Computed values

Crystal & Space group & System & Functional & Surface energy [J/m²] \\
\hline
MgNi2Ga & Fm-3m & (111) surface, no spin & DFT (r2SCAN) & 1.6 \\